Computed values

r2SCAN+rVV10 predicts that a Cl atom (bonded to 3 Ta of the surface) of the adsorbed product of the step HfCl4 → HfCl3* + Cl* on bare (110)-oriented tantalum surface (coverage 0.81 per nm²) (remark: the product may have lower forms) has a shortest bond length Cl-Ta (to the surface) of 2.52 Å, a longest bond length Cl-Ta (to the surface) of 2.75 Å and a height above the adsorbate-free surface's top heavy atom of 1.8 Å.